DFT results

## rhombohedral FeCrO3 (iron chromium oxide) (#148)
r²SCAN+U results
calculated density: 5.21 g cm⁻³
energy relative to the most stable decomposition products: 5 meV per atom
expt.: FeCrO3 (R-3c): density 5 g/cm³

## SrCu2O3 (Cmmm)
rev-vdW-DF2 results
volume: 13 A^3/atom